Computed values

1. bare W(110) surface, H2O adsorbed on a full inhibitor layer of ethanethiol (bound by EtSH → C2H5S* + ½ H2; 6.1 per nm²), in-plane cell area 1.48 nm²: r²SCAN+rVV10 d_min(H_molecule–C_surface) 2.45 Å, Q_Bader(adsorbate) -0.01 e